Simulation summary

[RPBE ΔSCF on r2SCAN+rVV10 geometries] clean Rh(111) surface, Si atom (in C6H14NSi; bonded to N, and to 3 Rh of the surface) of reacted SiH3(NiPr2) (split into C6H14NSi (on Rh) and 3 × H (on Rh)), coverage 1.01 per nm² (remark: its lab check passed, but had no case like this; other products may be lower): core-level Si 2p3/2 binding energy (from the Fermi level, calibrated to one measured line) = 99.36 eV
[r2SCAN+rVV10] slab model of the tetragonal Hf0.5Zr0.5O2 (112) surface (P42/nmc, free-standing, 8 cation layers), indexed on a 3.6 × 3.6 × 5.2 Å cell, Hf and Zr in alternate planes, at -1.5% biaxial strain, bare (remark: not checked against measurements): mean bond length in cation layer 1 (counted from the face with the higher vacuum level) = 2.115 Å, mean bond length in cation layer 2 (counted from the face with the higher vacuum level) = 2.108 Å, mean bond length in cation layer 3 (counted from the face with the higher vacuum level) = 2.165 Å, mean bond length in cation layer 4 (counted from the face with the higher vacuum level) = 2.121 Å, mean bond length in cation layer 5 (counted from the face with the higher vacuum level) = 2.137 Å, mean bond length in cation layer 6 (counted from the face with the higher vacuum level) = 2.160 Å
[TASK on r2SCAN geometries] Sn-doped 4H-SiC (P6₃mc, 1.0×10²¹ cm⁻³, 2.08% of Si sites substituted), periodic array of neutral dopants, site beside 4 C (hexagonal), at the undoped r2SCAN lattice, site symmetry 3m, no spin-orbit coupling (remark: not checked against measurements; another form is close in energy, and other methods may prefer it): shift of the valence band edge on doping (aligned at the host's cores) = 0.004 eV, spectral weight kept by the valence band edge = 97 %, share of the valence band edge on Sn = 1.4 %, shift of the conduction band edge on doping (aligned at the host's cores) = 0.014 eV, spectral weight kept by the conduction band edge = 98 %, share of the conduction band edge on Sn = 2.1 %
[RPBE] Os2Al3 [I4/mmm, tetragonal], substitutional N (N_Al) in the off-centre configuration, the 4e Al site (remark: not checked against measurements): formation energy relative to that of N's most stable site (extreme Os-rich limit, where a native defect costs no energy) = 1.21 eV, formation energy relative to that of N's most stable site (extreme Al-rich limit, where a native defect costs no energy) = 2.47 eV, formation energy relative to that of N's most stable site (chemical potentials midway between their two extremes) = 1.72 eV